HSE06 hybrid DFT predicts that Au incorporated on the Al sublattice (AuAl) in α-Al₂O₃ (μ_tot(q = +1) = 1 μB, μ_tot(q = 0) = 2 μB) has a transition level ε(0/+1) measured from the VBM of 2.49 eV and a transition level ε(0/+1) measured down from the CBM of 5.62 eV. HSE06 ΔSCF on r²SCAN+rVV10 geometries predicts that a Si atom (in Cl3Si; bonded to 3 Cl, and to O of the surface) of reacted SiCl4 (split into Cl3Si (on O and Ti) and Cl (on Ti)) on bare (101) surface of anatase TiO₂ (adsorbate coverage of 0.86 per nm²) (remark: its lab check passed, but had no case like this; other products may be lower) has a Si 2p3/2 binding energy (referenced to the vacuum level of the adsorbate-free surface, calibrated to one measured line) of 108.98 eV. PBE0-D3(BJ)//ωB97X-D3(BJ) gives the gas-phase oxidative addition Rh(EtCp)(CO) + GeH4 → RhH(EtCp)(GeH3)(CO) (remark: the same calculation in ωB97M-V missed its lab check on transition metals' reaction enthalpies) an enthalpy change from reactants to products at 298 K of -210.7 kJ/mol. HSE06 on r²SCAN geometries gives an O atom (bonded to 2 In and 1 Ga; to 2 In and 2 Ga without the defect; 2.42 Å from the defect) at an O vacancy holding two H (charge +2; as one H on metal and a hydroxyl; the missing O was bonded to 3 Ga; nearest metals Ga at 1.9 Å, Ga at 2.2 Å, Ga at 2.3 Å, In at 3.5 Å and Ga at 3.7 Å) in amorphous ternary oxide containing indium and gallium in a mole ratio of 1 to 5 (remark: such values missed their lab check; a learned potential made the glass) a NQCC C_Q for ¹⁷O of -5.58 MHz. RPBE on rescaled rev-vdW-DF2 geometries gives Br in place of one Mo atom 4.6 Å below the Mo/Si-terminated tetragonal MoSi2(110) surface (Br relaxes off the site) (remark: the same calculation in rev-vdW-DF2 missed its lab check on pure metals) a Br-for-Mo substitutional energy with μ(Br) = E(HBr, gas) − ½E(H₂, gas) and μ(Mo) = E(solid Mo) per atom of 7.83 eV. BEEF-vdW on rev-vdW-DF2 geometries predicts that an ordered monolayer of the thiol C6H6S (R-SH → RS* + ½ H2, R = phenyl) on pristine TiC(100) (areal density 3.57 nm⁻², 1-molecule supercell) (remark: this kind of calculation missed its lab check; such changes were mostly too negative) has a WF shift vs. uncoated substrate of -1.50 eV. HSE06//r²SCAN+rVV10 predicts that the reaction Cl(g) → Cl(surface) on Cl-adsorbed AlN(101̄0) (θ = 13.0 Cl/nm², initially adsorbate-free surface) (0.93 nm² supercell) (remark: not checked against measurements; a rebuilt layer, which a real surface needn't reach) has an average reaction energy from zero to this coverage of -2.48 eV. r²SCAN on HSE06 geometries predicts that Zn incorporated on the Y sublattice (ZnY) in cubic Y₂O₃ (charge state 0, total spin 1/2, Y site with CN = 6 (avg. Y–O 2.28 Å), point group ≈ C1) (remark: a lower, rearranged state exists) has a net spin magnetization summed over all O sites of 1.03 electrons, a net spin magnetization summed over all Y sites of -0.03 electrons and a net spin magnetization summed over all Zn sites of 0.00 electrons. r²SCAN with semicore states predicts that an O atom (bonded to 2 In and 2 Zn at 1.99 to 2.26 Å) in amorphous ternary oxide containing indium and zinc in a mole ratio of 2 to 1 (no defects, quench #3) (remark: such values missed their lab check; a learned potential made the glass) has a NQCC C_Q for ¹⁷O of 1.37 MHz. optB86b-vdW gives a bilayer of MoSiGeN4 (N-Si-N-Mo-N-Ge-N from the bottom) on MoSiGeN4 (N-Ge-N-Mo-N-Si-N from the bottom) sliding from AbBcBbA BcCaCcB to AbBcBbA CaAbAaC stacking (sites lettered from the bottom, anions in capitals) (remark: not checked against measurements) a shear-type domain boundary energy (Frenkel-Kontorova) of 1.553 eV/nm, a tensile DW energy (FK model) of 2.623 eV/nm and a Frenkel–Kontorova soliton width for a tensile wall of 11.19 nm. optB86b-vdW on r²SCAN geometries predicts that vacancy-mediated migration of Pd in orthorhombic ZrSi₂ [Cmcm, No. 63] (substitutional on the Si site, bound to V_Si, lattice parameters c < a < b, chemical-potential bounds set by elemental phases or spontaneous vacancies, no competing compounds) (remark: the same calculation in r2SCAN missed its lab check; diffusion in real samples may be far faster) has an Ea for diffusion, equilibrium cv, Zr-rich of 1.59 eV and an Ea for diffusion, equilibrium cv, Si-rich of 2.59 eV. RPBE on r²SCAN geometries gives vacancy-mediated migration of Ti in cubic IrAl [Pm3̄m, No. 221] (Ir-site substitutional–vacancy pair, vacancy also on the Ir site) (remark: the same calculation in r2SCAN missed its lab check; an upper bound) an Ea for diffusion at constant cv of 4.36 eV. TASK on r²SCAN geometries gives GaP (F-43m) with Cd replacing 1.56% of the Ga atoms (3.9×10²⁰ cm⁻³) (periodic neutral impurities, r2SCAN lattice of the undoped host, spin-orbit coupling neglected) (remark: not checked against measurements) an energy difference between the valence band edge and the Fermi level (Ev − EF) of 0.135 eV and a conduction band minimum relative to the Fermi level of 2.436 eV. HSE06 on r²SCAN geometries gives a Zn atom (with a share of the trapped electrons; neighbours O at 1.89, 1.98 and 2.48 Å; nearest metal Ga at 2.30 Å; 4.29 Å from the defect) at an O vacancy holding one H (charge -1; as H on metal; the missing O was bonded to 3 Ga; nearest metals Ga at 1.5 Å, Ga at 2.0 Å, Zn at 2.7 Å, Ga at 2.8 Å and Zn at 3.4 Å) in amorphous ternary oxide containing gallium and zinc in a mole ratio of 2 to 1 (remark: such values missed their lab check; a learned potential made the glass; metals trap two of the electrons; the sign means little, as η is near 1) an electric quadrupole interaction constant C_Q(⁶⁷Zn) of -44.4 MHz and an electric field gradient asymmetry parameter of 0.94. CCSD(T)//ωB97X-D3(BJ) predicts that PH₂(NiPr₂) → PH₂ + NiPr₂ (gas phase) (remark: not checked against measurements) has a dissociation energy at 0 K of 2.72 eV. RPBE on r²SCAN geometries gives Fe incorporated on the W sublattice (FeW) in tetragonal W₂N [I4₁/amd, No. 141] (remark: not checked against measurements; the host's order may not be its lowest) a defect formation energy of dissolved Fe, chemical potentials fixed by bulk Fe and bulk W of -0.41 eV. r2SCAN meta-GGA gives Au incorporated on the Mg sublattice (AuMg) in rock-salt MgO (μ_tot(q = +2) = 1 μB, μ_tot(q = +1) = 2 μB) (remark: the spin is unsure) a mass-weighted atomic displacement between the relaxed +2 and +1 charge states of 1.46 amu^½ Å and a maximum atomic displacement between charge states +2 and +1 of 0.14 Å. LAK on r²SCAN geometries gives a Zn atom (bonded to 5 O at 2.00 to 2.28 Å) in amorphous InGaZnO_x (In/Ga/Zn molar ratio 3/2/1) (no defects, quench #5) (remark: such values missed their lab check; a learned potential made the glass) an electric quadrupole interaction constant C_Q(⁶⁷Zn) of 22.7 MHz. r²SCAN+rVV10 + harmonic transition-state theory on rescaled rev-vdW-DF2 geometries and vibrations gives inward diffusion of N at the Si/Ti-terminated Ti5Si3(0001) surface (2.1 N atoms/nm², from its most stable site on the surface to that up to 2.15 Å deep) (remark: not checked against measurements; the slab may have a lower magnetic state) a log₁₀ rate constant (s⁻¹) at 200 °C of 7.0, a log₁₀ rate constant (s⁻¹) at 300 °C of 8.1 and a log₁₀ rate constant (s⁻¹) at 400 °C of 8.8. binary-encounter-Bethe (BEB) theory on Hartree-Fock orbitals with an ωB97M-V threshold predicts that gaseous GeMe3(OAc) (name: (acetato)trimethylgermane) (remark: this method missed its lab check) has a σ_max (total electron-impact ionization) of 18.6 Å². transition-state theory on rev-vdW-DF2//r²SCAN+rVV10 predicts that the etch step CF4(g) → CF3 (on 1 Au) + F (on 3 Au) (CF4 breaking its C-F bond) on bare Au(111) (1.16 nm² cell) (remark: not checked against measurements) has a log10(rate/s⁻¹) per free site, from the gas at 1 Torr and 25 °C of -38.0, a log10(rate/s⁻¹) per free site, from the gas at 1 Torr and 250 °C of -19.6, a log10(rate/s⁻¹) per free site, from the gas at 1 Torr and 600 °C of -9.5 and a log10 k (k in s⁻¹) at 25 °C, starting from the adsorbed state of -29.9. r2SCAN meta-GGA predicts that GaSb (F-43m) with Cd replacing 1.56% of the Ga atoms (2.7×10²⁰ cm⁻³) (periodic neutral dopants, pristine r2SCAN+rVV10 cell) (remark: not checked against measurements) has a change in the Fermi level's distance below the VBM on including SOC (rigid bands of the undoped host holding as many holes) of 0.139 eV. rev-vdW-DF2 predicts that adsorbed Si₃H₈ on Si-terminated Mo₃Si(110) carrying 8.9 pre-adsorbed Cl per nm² (supercell area of 1.35 nm²) has a longest intra-adsorbate Si-H bond length of 1.50 Å and a silicon–silicon bond length in the adsorbate of 2.35 Å. r2SCAN meta-GGA predicts that heavily doped Ge (Fd-3m) with Mn substituting for 1.56% of the host atoms (6.8×10²⁰ cm⁻³) (periodic arrangement of neutral dopant atoms, cell size and shape as in the undoped r2SCAN bulk) (remark: not checked against measurements) has a calculated bandgap shift caused solely by the dopants' lattice strain of -0.005 eV.